First-principles data

## In2Al2PBi3 (space group P3m1)
r2SCAN results
remark: without LO-TO splitting
maximum zone-center phonon frequency (no LO-TO splitting): 401 1/cm

## GaAl5Sb6 (space group P-4m2)
PBEsol results
remark: without LO-TO splitting
maximum zone-center phonon frequency (no LO-TO splitting): 335 1/cm

## Cs2AgTaSe4 (space group Fddd), [010] axis strained uniaxially by -1%
PBEsol results
remark: without LO-TO splitting
maximum zone-center phonon frequency (no LO-TO splitting): 280 1/cm

## InSn (space group P4/mmm), +2% uniaxial strain along [100], other dimensions held
LDA results
remark: without LO-TO splitting
maximum zone-center phonon frequency (no LO-TO splitting): 89 1/cm

## In3Al2P3As2 (space group Imm2), -2% biaxial strain in the (001) plane
GFN1-xTB (tight binding) results
remark: without LO-TO splitting
maximum zone-center phonon frequency (no LO-TO splitting): 405 1/cm

## D019 YMg3 (space group P63/mmc)
r2SCAN results
remark: without LO-TO splitting
maximum zone-center phonon frequency (no LO-TO splitting): 259 1/cm

## RbMg4P2As (space group P4/mmm), [100] axis strained uniaxially by +3.6%
PBEsol results
remark: without LO-TO splitting
maximum zone-center phonon frequency (no LO-TO splitting): 351 1/cm

## PtNi (space group R-3m)
PBEsol results
remark: without LO-TO splitting
maximum zone-center phonon frequency (no LO-TO splitting): 261 1/cm

## Hf4N (space group Pm-3m)
LDA results
remark: without LO-TO splitting
maximum zone-center phonon frequency (no LO-TO splitting): 529 1/cm

## PbFCl-type LaSeF (space group P4/nmm)
PBEsol results
remark: without LO-TO splitting
maximum zone-center phonon frequency (no LO-TO splitting): 290 1/cm

## CoGa2Al6 (space group P-62m)
PBEsol results
remark: without LO-TO splitting
maximum zone-center phonon frequency (no LO-TO splitting): 326 1/cm

## Cs2KLa3Te6 (space group C2/m), at the lattice parameters of Cs2KAc3Te6
r2SCAN results
remark: without LO-TO splitting
maximum zone-center phonon frequency (no LO-TO splitting): 132 1/cm

## CaAuB (space group P-6m2)
N12 results
remark: without LO-TO splitting
maximum zone-center phonon frequency (no LO-TO splitting): 381 1/cm

## CrAs2 (space group C2/m), +3% uniaxial strain along [001]
r2SCAN results
remark: without LO-TO splitting
maximum zone-center phonon frequency (no LO-TO splitting): 353 1/cm

## TiAgZnAl (space group F-43m)
PBEsol results
remark: without LO-TO splitting
maximum zone-center phonon frequency (no LO-TO splitting): 236 1/cm

## BaRu2GeAs (space group I4mm)
HISS results
remark: without LO-TO splitting
maximum zone-center phonon frequency (no LO-TO splitting): 299 1/cm

## Ba4PbTeSe4 (space group I4/m)
PET-OMAD-S (machine-learned potential) results
remark: without LO-TO splitting
maximum zone-center phonon frequency (no LO-TO splitting): 131 1/cm

## CsHgInCl6 (space group P312)
PET-MAD-S 1.6 (machine-learned potential) results
remark: without LO-TO splitting
maximum zone-center phonon frequency (no LO-TO splitting): 273 1/cm

## Rb4ClBr3 (space group Pm-3m)
PET-MAD-S 1.6 (machine-learned potential) results
remark: without LO-TO splitting
maximum zone-center phonon frequency (no LO-TO splitting): 100 1/cm

## Ag2HgSnSTe3 (space group Cm), pressure: 4 GPa
PBEsol results
remark: without LO-TO splitting
maximum zone-center phonon frequency (no LO-TO splitting): 325 1/cm

## Be3N2 (space group P63/mmc), biaxial ε_∥ = +2.4%, (0001) plane
r2SCAN results
remark: without LO-TO splitting
maximum zone-center phonon frequency (no LO-TO splitting): 1139 1/cm

## CsPbBr3 (space group I4/mcm), +1.6% biaxial strain in the (110) plane
PBEsol results
remark: without LO-TO splitting
maximum zone-center phonon frequency (no LO-TO splitting): 151 1/cm

## ScRhNiIn (space group F-43m)
HSEsol results
remark: without LO-TO splitting
maximum zone-center phonon frequency (no LO-TO splitting): 243 1/cm

## CaAuAs (space group P-6m2), +1.5% uniaxial strain along [1-100]
PET-MAD-S 1.6 (machine-learned potential) results
remark: without LO-TO splitting
maximum zone-center phonon frequency (no LO-TO splitting): 160 1/cm